## NaLiSe (space group F-43m, no. 216)
PET-OMat-S (machine-learned potential) results
G_Hill: 10.11 GPa
Hill-averaged Young's modulus: 26.99 GPa
elastic tensor component C11: 49.83 GPa
elastic tensor component C12: 16.12 GPa
elastic tensor component C44: 7.08 GPa
Voigt-Reuss-Hill Poisson ratio ν_VRH: 0.336

## Ir2Ag5 (space group C2/m, no. 12)
PET-OMat-S (machine-learned potential) results
G_Hill: 26.79 GPa
Hill-averaged Young's modulus: 73.90 GPa
Voigt-Reuss-Hill Poisson ratio ν_VRH: 0.379
polycrystalline longitudinal elastic wave velocity v_l: 3.275 km s⁻¹
shear sound speed (polycrystalline): 1.444 km s⁻¹
elastic-constant Debye temperature T_D: 188.5 K

## HfTi2PtS8 (space group C2/m)
PBEsol results
G_Hill: 26.69 GPa
Hill-averaged Young's modulus: 67.08 GPa
Voigt-Reuss-Hill Poisson ratio ν_VRH: 0.257
polycrystalline longitudinal elastic wave velocity v_l: 3.972 km s⁻¹
shear sound speed (polycrystalline): 2.273 km s⁻¹
elastic-constant Debye temperature T_D: 279.6 K

## ordered InP0.75Sb0.25 (space group P3m1, no. 156)
MACE-MPA-0 (machine-learned potential) results
G_Hill: 21.87 GPa
Hill-averaged Young's modulus: 58.09 GPa
elastic tensor component C11: 85.36 GPa
elastic tensor component C12: 46.30 GPa
elastic tensor component C13: 35.46 GPa
elastic tensor component C33: 101.4 GPa